Calculated properties

At the hybrid DFT (HSE06) level, charge-compensated Gd/Si co-doped polar orthorhombic ZrO2 (Pca2_1) with Gd on 6.25% and Si on 3.12% of cation sites and vacancies on 1.56% of O sites (zero stress, one Zr29Gd2SiO63 special quasirandom structure (SQS)) shows a tr(ε^S)/3 (static, relative) of 26.4, a clamped static relative permittivity along a (long axis) of 21.2, an ε22^S (static) of 27.5 and an ε33^S (static, polar axis c) of 30.6.
According to scalar-relativistic r²SCAN, a neutral Kr atom interacting with a neutral Hg atom in vacuum (for the lowest state found, signed by the polarity of the mercury end) has a μ(R = 1.4 Å) of -3.93 D, a μ(R = 1.5 Å) of -4.09 D, a μ(R = 1.6 Å) of -4.15 D, a μ(R = 1.8 Å) of -3.99 D, a μ(R = 2 Å) of -3.52 D and a μ(R = 2.2 Å) of -2.90 D.